Computed values

FeSi₂ (#139) by DFT-r2SCAN (remark: doubtful: the cell is unstable against strain in DFT) → bulk modulus 155 GPa [experimental value: FeSi2 (Cmce): bulk modulus 243.5 GPa]
Ta2W2Ir (I4/mmm) by DFT-r2SCAN → bulk modulus 282 GPa
LiMgPt₃Si (#160) by PET-OMAD-S (machine-learned potential) → bulk modulus 151 GPa
Hf₆Al₂O (#164) by MACE-MPA-0 (machine-learned potential) → bulk modulus 134 GPa